Computed values

Within DFT (r2SCAN), La6CN2 (P-1) is found to have a D(E) averaged from about 0.2 eV below to about 0.2 eV above EF of 0.823 states/eV per atom.

Within r²SCAN-L, Pd₆PtMo₂ (C2/m) is found to have a D(E) averaged from about 0.2 eV below to about 0.2 eV above EF of 0.955 states/eV per atom.

Ir₅Ti (Cmmm) was studied in hybrid DFT (HSE06), where its D(E) averaged from about 0.2 eV below to about 0.2 eV above EF equals 0.602 states/eV per atom.

Within DFT (PBEsol), the (100) face of Mo₆Ta (I4/mmm) (7.9 Å thick) is found to have a D(E) averaged from about 0.2 eV below to about 0.2 eV above EF of 1.162 states/eV per atom.

Within DFT (r2SCAN), RhTa (P4/mmm) is found to have a D(E) averaged from about 0.2 eV below to about 0.2 eV above EF of 0.723 states/eV per atom and an avg. Fermi velocity vF of 6.412 10⁵ m/s.

Within DFT-LDA, the (100) face of Au₄Ti (I4/m) (6.5 Å thick) is found to have a D(E) averaged from about 0.2 eV below to about 0.2 eV above EF of 0.746 states/eV per atom.

The (010) surface of Y2PdGe (Amm2) (7.7 Å film) was studied in DFT (PBEsol), where its D(E) averaged from about 0.2 eV below to about 0.2 eV above EF equals 0.815 states/eV per atom.

The (110) face of Sn₂InSe₄ (I-42d) (3.5 Å thick) was studied in MS-B86bl, where its D(E) averaged from about 0.2 eV below to about 0.2 eV above EF equals 0.383 states/eV per atom.

The (101) face of HfSb₂ (I4/mcm) (6.8 Å thick) was studied in DFT (r2SCAN), where its D(E) averaged from about 0.2 eV below to about 0.2 eV above EF equals 0.548 states/eV per atom.

CoCuAl3 (R3m) was studied in hybrid DFT (HSE06), where its D(E) averaged from about 0.2 eV below to about 0.2 eV above EF equals 0.261 states/eV per atom, its spin polarisation in the vicinity of the Fermi level equals -9.58 % and its highest spin moment of any atom equals 1.867 μ_B.

The (110) face of MnMoV₂ (Fm-3m) (10.4 Å thick) was studied in optB86b-vdW, where its D(E) averaged from about 0.2 eV below to about 0.2 eV above EF equals 0.931 states/eV per atom.

Within SG4, the (100) surface of Au4Ag3Sn2 (C2/m) (17.5 Å film) is found to have a D(E) averaged from about 0.2 eV below to about 0.2 eV above EF of 0.325 states/eV per atom.

The (010) face of GaAg₂Sr₂ (C2/c) (12.1 Å thick) was studied in optB88-vdW, where its D(E) averaged from about 0.2 eV below to about 0.2 eV above EF equals 0.663 states/eV per atom.

The (001) face of Ir₆Hf₅Mg (Immm) (13.0 Å thick) was studied in HSEsol (remark: doubtful), where its D(E) averaged from about 0.2 eV below to about 0.2 eV above EF equals 0.543 states/eV per atom.

Within DFT (PBEsol), Al₃Pd₄Zr (R-3m) is found to have a D(E) averaged from about 0.2 eV below to about 0.2 eV above EF of 0.578 states/eV per atom, a Hill-averaged shear modulus GH of 40.46 GPa, an E_VRH of 111.3 GPa, an elastic tensor component C11 of 251.3 GPa, an elastic tensor component C12 of 114.6 GPa and an elastic tensor component C13 of 141.6 GPa.

Within hybrid DFT (HSE06), the (010) face of Ga₅Co₂La (Immm) (13.7 Å thick) is found to have a D(E) averaged from about 0.2 eV below to about 0.2 eV above EF of 0.345 states/eV per atom.

Within hybrid DFT (HSE06), Ta2NbWC3 (R3m) is found to have a D(E) averaged from about 0.2 eV below to about 0.2 eV above EF of 0.298 states/eV per atom.

AlRu₄Ta₂Ti (P4/mmm) was studied in HSEsol, where its D(E) averaged from about 0.2 eV below to about 0.2 eV above EF equals 0.315 states/eV per atom.

Within hybrid DFT (HSE06), the (001) face of In₂Te (C2/m) (12.6 Å thick) is found to have a D(E) averaged from about 0.2 eV below to about 0.2 eV above EF of 0.176 states/eV per atom.

The (10-11) face of D019 SnTi₃ (6.9 Å thick) was studied in r²SCAN+SOC, where its D(E) averaged from about 0.2 eV below to about 0.2 eV above EF equals 1.327 states/eV per atom.

Within hybrid DFT (HSE06), the (0001) face of Ru₃Nb (P6₃/mmc) (8.7 Å thick) is found to have a D(E) averaged from about 0.2 eV below to about 0.2 eV above EF of 0.735 states/eV per atom.

Within DFT (PBEsol), the (100) face of PtCuCaGe₂ (I-4m2) (8.4 Å thick) is found to have a D(E) averaged from about 0.2 eV below to about 0.2 eV above EF of 0.471 states/eV per atom.

Within r²SCAN+SOC, the (11-20) face of Mo₄W₃Nb₂ (P-3m1) (8.9 Å thick) is found to have a D(E) averaged from about 0.2 eV below to about 0.2 eV above EF of 0.655 states/eV per atom.

Within DFT (r2SCAN), the (110) face of AlFe₄Hf₅ (P4/mmm) (8.8 Å thick) is found to have a D(E) averaged from about 0.2 eV below to about 0.2 eV above EF of 0.666 states/eV per atom, a spin polarisation in the vicinity of the Fermi level of -31.19 % and a highest spin moment of any atom of 2.368 μ_B.

A (001)-oriented film of AgMg₂Sr (ca. 13 Å thick, outermost magnesium exchanged for cadmium) was studied in DFT (PBEsol) (remark: doubtful), where its D(E) averaged from about 0.2 eV below to about 0.2 eV above EF equals 0.538 states/eV per atom.

Within DFT (PBEsol), the (101) surface of ScNi2Cu4 (I4/mmm) (7.4 Å film) is found to have a D(E) averaged from about 0.2 eV below to about 0.2 eV above EF of 0.683 states/eV per atom.

Within DFT-LDA, the (110) face of Heusler SnNi₂U (6.8 Å thick) is found to have a D(E) averaged from about 0.2 eV below to about 0.2 eV above EF of 2.040 states/eV per atom, a spin polarisation in the vicinity of the Fermi level of 52.29 % and a highest spin moment of any atom of 1.808 μ_B.

The (10-10) face of Ni₃Pd₃Ge₂Si (P-62m) (16.1 Å thick) was studied in r²SCAN+rVV10, where its D(E) averaged from about 0.2 eV below to about 0.2 eV above EF equals 0.332 states/eV per atom.

Within MGGAC, the (110) face of Ga₂Zn₄Y (Cmmm) (7.7 Å thick) is found to have a D(E) averaged from about 0.2 eV below to about 0.2 eV above EF of 0.331 states/eV per atom.

Within DFT (PBEsol), a (10-11) film of Cr2Pd2C (about 7 Å thick (on the ordered crystal's own axes), with Ti for the outermost Cr) is found to have a D(E) averaged from about 0.2 eV below to about 0.2 eV above EF of 0.831 states/eV per atom.

A freestanding sheet of V₃S₂ (I4/mmm) (3-layer-thick film) was studied in MS-B86bl, where its D(E) averaged from about 0.2 eV below to about 0.2 eV above EF equals 0.612 states/eV per atom.

The (100) face of CaBaSb (P4/nmm) (7.4 Å thick) was studied in hybrid DFT (HSE06), where its D(E) averaged from about 0.2 eV below to about 0.2 eV above EF equals 0.794 states/eV per atom.